DFT results

We ran DFT (r2SCAN) on Rh5CuGa4 (P4/mmm) and found that its imaginary part of the interband dielectric function at 0.5 eV is 39, its imaginary part of the interband dielectric function at 0.75 eV is 30, its imaginary part of the interband dielectric function at 1 eV is 25, its imaginary part of the interband dielectric function at 1.25 eV is 26, its imaginary part of the interband dielectric function at 1.5 eV is 23 and its imaginary part of the interband dielectric function at 2 eV is 18. When Sc2Ni9Al (P4/mmm) is calculated with DFT (r2SCAN), the imaginary part of the interband dielectric function at 3 eV is 15 and the imaginary part of the interband dielectric function at 5 eV is 8.8. When LaYRhPd (F-43m) is calculated with DFT (r2SCAN), the imaginary part of the interband dielectric function at 3 eV is 11 and the imaginary part of the interband dielectric function at 5 eV is 8.0. We ran r²SCAN+rVV10 on Sr2ZnP (Amm2) and found that its imaginary part of the interband dielectric function at 0.5 eV is 4.1, its imaginary part of the interband dielectric function at 0.75 eV is 4.7, its imaginary part of the interband dielectric function at 1 eV is 5.3, its imaginary part of the interband dielectric function at 1.25 eV is 3.8, its imaginary part of the interband dielectric function at 1.5 eV is 4.5 and its imaginary part of the interband dielectric function at 2 eV is 9.3. We ran DFT (r2SCAN) on FePt5 (P-62m) and found that its imaginary part of the interband dielectric function at 3 eV is 15 and its imaginary part of the interband dielectric function at 5 eV is 6.2. We ran DFT (r2SCAN) on TiRh2Au (P4/mmm) and found that its imaginary part of the interband dielectric function at 0.5 eV is 26, its imaginary part of the interband dielectric function at 0.75 eV is 29, its imaginary part of the interband dielectric function at 1 eV is 26, its imaginary part of the interband dielectric function at 1.25 eV is 37, its imaginary part of the interband dielectric function at 1.5 eV is 43 and its imaginary part of the interband dielectric function at 2 eV is 50. We ran DFT (r2SCAN) on ScMgB4 (P6/mmm) and found that its imaginary part of the interband dielectric function at 0.5 eV is 9.4, its imaginary part of the interband dielectric function at 0.75 eV is 10, its imaginary part of the interband dielectric function at 1 eV is 8.1, its imaginary part of the interband dielectric function at 1.25 eV is 6.9, its imaginary part of the interband dielectric function at 1.5 eV is 6.4 and its imaginary part of the interband dielectric function at 2 eV is 9.4. We ran DFT (r2SCAN) on ScMgGaAl (Pmmm) and found that its imaginary part of the interband dielectric function at 0.5 eV is 25, its imaginary part of the interband dielectric function at 0.75 eV is 21, its imaginary part of the interband dielectric function at 1 eV is 18, its imaginary part of the interband dielectric function at 1.25 eV is 17, its imaginary part of the interband dielectric function at 1.5 eV is 25 and its imaginary part of the interband dielectric function at 2 eV is 29. When La2AgIn3 (P3m1) is calculated with DFT (r2SCAN), the imaginary part of the interband dielectric function at 0.5 eV is 13, the imaginary part of the interband dielectric function at 0.75 eV is 28, the imaginary part of the interband dielectric function at 1 eV is 39, the imaginary part of the interband dielectric function at 1.25 eV is 30, the imaginary part of the interband dielectric function at 1.5 eV is 27 and the imaginary part of the interband dielectric function at 2 eV is 26. We ran DFT (r2SCAN) on Hf3RhPd2Al3 (P-62m) and found that its imaginary part of the interband dielectric function at 0.5 eV is 56, its imaginary part of the interband dielectric function at 0.75 eV is 51, its imaginary part of the interband dielectric function at 1 eV is 43, its imaginary part of the interband dielectric function at 1.25 eV is 27, its imaginary part of the interband dielectric function at 1.5 eV is 22 and its imaginary part of the interband dielectric function at 2 eV is 17. We ran DFT (r2SCAN) on TaV5W4 (P4/mmm) and found that its imaginary part of the interband dielectric function at 0.5 eV is 72, its imaginary part of the interband dielectric function at 0.75 eV is 30, its imaginary part of the interband dielectric function at 1 eV is 21, its imaginary part of the interband dielectric function at 1.25 eV is 21, its imaginary part of the interband dielectric function at 1.5 eV is 23 and its imaginary part of the interband dielectric function at 2 eV is 22. We ran DFT (r2SCAN) on Hf4In2CP (P-3m1) and found that its imaginary part of the interband dielectric function at 0.5 eV is 26, its imaginary part of the interband dielectric function at 0.75 eV is 29, its imaginary part of the interband dielectric function at 1 eV is 26, its imaginary part of the interband dielectric function at 1.25 eV is 26, its imaginary part of the interband dielectric function at 1.5 eV is 28 and its imaginary part of the interband dielectric function at 2 eV is 19. When Rh2GaSn (P4/mmm) is calculated with DFT (r2SCAN), the imaginary part of the interband dielectric function at 0.5 eV is 48, the imaginary part of the interband dielectric function at 0.75 eV is 45, the imaginary part of the interband dielectric function at 1 eV is 37, the imaginary part of the interband dielectric function at 1.25 eV is 23, the imaginary part of the interband dielectric function at 1.5 eV is 18 and the imaginary part of the interband dielectric function at 2 eV is 19. When Ru2Rh3 (C2/m) is calculated with DFT (r2SCAN), the imaginary part of the interband dielectric function at 3 eV is 19 and the imaginary part of the interband dielectric function at 5 eV is 3.9. We ran DFT (r2SCAN) on YPt2In (Amm2) and found that its imaginary part of the interband dielectric function at 0.5 eV is 46, its imaginary part of the interband dielectric function at 0.75 eV is 48, its imaginary part of the interband dielectric function at 1 eV is 36, its imaginary part of the interband dielectric function at 1.25 eV is 34, its imaginary part of the interband dielectric function at 1.5 eV is 33 and its imaginary part of the interband dielectric function at 2 eV is 18. When HfPdGa2 (Cmcm) is calculated with DFT (r2SCAN), the imaginary part of the interband dielectric function at 0.5 eV is 18, the imaginary part of the interband dielectric function at 0.75 eV is 18, the imaginary part of the interband dielectric function at 1 eV is 20, the imaginary part of the interband dielectric function at 1.25 eV is 32, the imaginary part of the interband dielectric function at 1.5 eV is 29 and the imaginary part of the interband dielectric function at 2 eV is 22. We ran DFT (r2SCAN) on PrScSi (I4/mmm) and found that its imaginary part of the interband dielectric function at 0.5 eV is 18, its imaginary part of the interband dielectric function at 0.75 eV is 17, its imaginary part of the interband dielectric function at 1 eV is 20, its imaginary part of the interband dielectric function at 1.25 eV is 17, its imaginary part of the interband dielectric function at 1.5 eV is 21 and its imaginary part of the interband dielectric function at 2 eV is 17. When Sc4PdSnO (Cmcm) is calculated with DFT (r2SCAN), the imaginary part of the interband dielectric function at 0.5 eV is 36, the imaginary part of the interband dielectric function at 0.75 eV is 35, the imaginary part of the interband dielectric function at 1 eV is 30, the imaginary part of the interband dielectric function at 1.25 eV is 18, the imaginary part of the interband dielectric function at 1.5 eV is 17 and the imaginary part of the interband dielectric function at 2 eV is 21. We ran DFT (r2SCAN) on SrCa2Ga2Al2 (R-3m) and found that its imaginary part of the interband dielectric function at 3 eV is 11 and its imaginary part of the interband dielectric function at 5 eV is 5.2. We ran DFT (r2SCAN) on Fe2P-type dinickel phosphide and found that its imaginary part of the interband dielectric function at 3 eV is 12 and its imaginary part of the interband dielectric function at 5 eV is 8.0. When LaYNi2Al4 (Amm2) is calculated with DFT (r2SCAN), the imaginary part of the interband dielectric function at 0.5 eV is 39, the imaginary part of the interband dielectric function at 0.75 eV is 22, the imaginary part of the interband dielectric function at 1 eV is 30, the imaginary part of the interband dielectric function at 1.25 eV is 32, the imaginary part of the interband dielectric function at 1.5 eV is 25 and the imaginary part of the interband dielectric function at 2 eV is 21. When Zr10Bi7 (P-31m) is calculated with DFT (r2SCAN), the imaginary part of the interband dielectric function at 3 eV is 13 and the imaginary part of the interband dielectric function at 5 eV is 15. We ran DFT (r2SCAN) on Ru3Ir5 (Cmmm) and found that its imaginary part of the interband dielectric function at 3 eV is 21 and its imaginary part of the interband dielectric function at 5 eV is 6.2. When La2CoN3 (Immm) is calculated with DFT (r2SCAN), the imaginary part of the interband dielectric function at 0.5 eV is 2.0, the imaginary part of the interband dielectric function at 0.75 eV is 3.7, the imaginary part of the interband dielectric function at 1 eV is 5.9, the imaginary part of the interband dielectric function at 1.25 eV is 8.2, the imaginary part of the interband dielectric function at 1.5 eV is 8.4 and the imaginary part of the interband dielectric function at 2 eV is 6.2.